{"formula": "diamond cubic silicon", "case": "carbon–hydrogen defect pair (C(i)–H(i)), charge -1, C1 symmetry, local vibrational mode: the 5th highest of 6", "xc": "r2SCAN", "harmonic vibrational frequency shift on substituting ¹³C for the defect's ¹²C [cm-1]": -19.2, "²⁸Si→³⁰Si isotope shift of the harmonic frequency for one Si atom 1.88 Å from the defect's C [cm-1]": -4.0}